Computed values

Q: What does r2SCAN give for monoclinic Ag2Sn2SiGe3Te8 (C2/m, monoclinic)?
A: The mean separation ⟨d⟩ between germanium and its 6 closest neighbors is 2.973 Å and the mean separation ⟨d⟩ between silicon and its 6 closest neighbors is 2.889 Å.

Q: What does HSE06 give for the (0001) surface of TaAlSi (P3212) (9.0 Å film)?
A: The density of states within about 0.2 eV of the Fermi energy is 0.341 states/eV per atom.